Y4Ge3S12 (R3c)
functional: r²SCAN with spin–orbit coupling
valence spin splitting: 0.00 meV
conduction spin splitting: 2 meV